Calculated properties

## a-InGaZnO4 (cooling rate 270 K/ps), O atom (bonded to 2 In and 2 Zn at 1.97 to 2.19 Å), quenched, defect-free, sample ID 2
r²SCAN results
remark: such values missed their lab check; a learned potential made the glass
¹⁷O quadrupolar coupling constant C_Q: -2.43 MHz
quadrupolar asymmetry: 0.10